Computed values

LiGaZrSn2Ta2O13 (C2221), interstitial H by the study of a defect (r2SCAN, against HSE06's band edges) -> defect's formation energy in mid-gap, under the growth that favours it -0.88 eV
AlInSe₆Si₂ (P4/mbm, no. 127), H at an interstitial site by the study of a defect (r2SCAN+rVV10, against HSE06's band edges, with one trapped carrier's self-interaction removed) -> defect's formation energy in mid-gap, under the growth that favours it 1.38 eV